Task: estimate the DFT-r2SCAN result for Fe6RhIr3 [P21/m].
Answer: formation energy per atom -0.18 eV per atom

Q: What does r2SCAN+U give for Cu1 Mn7 O48 P12 [P1, #1]?
A: The formation energy per atom is -1.99 eV per atom.

Task: estimate the r2SCAN+rVV10 result for Cs2 Ge1 S1 Se2 [C2/m, #12].
Answer: formation energy per atom -1.10 eV per atom

Q: What does DFT-r2SCAN give for Br2 F12 Pb7 [P-6, #174]?
A: The formation energy per atom is -2.37 eV per atom.

Q: What does DFT-r2SCAN give for Ba1 La1 [P4/nmm, #129]?
A: The formation energy per atom is 0.09 eV per atom.

Task: estimate the DFT-r2SCAN result for CaRhAl5 [P4/mmm].
Answer: formation energy per atom -0.50 eV per atom

Task: estimate the DFT-r2SCAN result for Cu1 Pt15 Zn4 [P4/mmm, #123].
Answer: formation energy per atom -0.32 eV per atom

Q: What does DFT-r2SCAN give for Bi1 Ca1 O6 Sr2 [R-3, #148]?
A: The formation energy per atom is -2.22 eV per atom.

Task: estimate the DFT-r2SCAN result for Ir1 Ru1 Ti2 [P4/mmm, #123].
Answer: formation energy per atom -0.86 eV per atom

Q: What does r2SCAN+rVV10 give for SrHgRe2O8 [C2/m]?
A: The formation energy per atom is -1.92 eV per atom.

Task: estimate the DFT-r2SCAN result for Ca2 Ge3 Ir4 Ni1 [P-4m2, #115].
Answer: formation energy per atom -0.60 eV per atom

Q: What does DFT-r2SCAN give for Ni1 Pt5 [C2/m, #12]?
A: The formation energy per atom is -0.07 eV per atom.

Q: What does r2SCAN+rVV10 give for Li6I5Br [C2/m]?
A: The formation energy per atom is -1.42 eV per atom.

Q: What does DFT-r2SCAN give for Cu1 Ge1 O5 Sb1 [C2/c, #15]?
A: The formation energy per atom is -1.36 eV per atom.

Task: estimate the DFT-r2SCAN result for Y2Pd4GaGe3 [P-4m2].
Answer: formation energy per atom -0.84 eV per atom

Q: What does DFT-r2SCAN give for Mo1 Nb1 W6 [P4/mmm, #123]?
A: The formation energy per atom is -0.04 eV per atom.

Task: estimate the DFT-r2SCAN result for ordered Cs0.5K0.5Au [Amm2, #38].
Answer: formation energy per atom -0.33 eV per atom

Task: estimate the r2SCAN+rVV10 result for Ag3 As2 Fr3 [R-3m, #166].
Answer: formation energy per atom -0.39 eV per atom

Task: estimate the DFT-r2SCAN result for Ba1 Ni1 Zn3 [Pm-3m, #221].
Answer: formation energy per atom -0.20 eV per atom

Task: estimate the DFT-r2SCAN result for In7 La1 [Fm-3m, #225].
Answer: formation energy per atom -0.25 eV per atom

Q: What does r2SCAN+rVV10 give for C10H5ClO3 [P-1, #2]?
A: The formation energy per atom is -0.22 eV per atom.

Q: What does r2SCAN+U give for Li2FeCl4 [Cmmm]?
A: The formation energy per atom is -1.70 eV per atom.

Task: estimate the DFT-r2SCAN result for Ca1 Ir2 Si1 Zn1 [P4/nmm, #129].
Answer: formation energy per atom -0.79 eV per atom

Task: estimate the r2SCAN+rVV10 result for Ca1 I6 Pb1 Tl2 [R3, #146].
Answer: formation energy per atom -1.02 eV per atom

Q: What does DFT-r2SCAN give for S19 Tm10 [P4_2/n, #86]?
A: The formation energy per atom is -2.05 eV per atom.

Q: What does r2SCAN+rVV10 give for Tl4TeCl2 [I-42d]?
A: The formation energy per atom is -0.81 eV per atom.

Task: estimate the DFT-r2SCAN result for Mg2 Nb1 Rh2 [Cmmm, #65].
Answer: formation energy per atom -0.41 eV per atom

Q: What does DFT-r2SCAN give for Cu1 O12 Pu3 Tl2 [C2/m, #12]?
A: The formation energy per atom is -1.98 eV per atom.

Task: estimate the DFT-r2SCAN result for Ge1 Mg2 Pt9 [P4/mmm, #123].
Answer: formation energy per atom -0.51 eV per atom

Q: What does DFT-r2SCAN give for Sc6NiIn2 [P-62m]?
A: The formation energy per atom is -0.43 eV per atom.

Task: estimate the r2SCAN+rVV10 result for K2 Sb2 Se6 Ti1 [C2/m, #12].
Answer: formation energy per atom -0.93 eV per atom

Q: What does r2SCAN+rVV10 give for Ag1 Bi2 In3 [Cmcm, #63]?
A: The formation energy per atom is 0.09 eV per atom.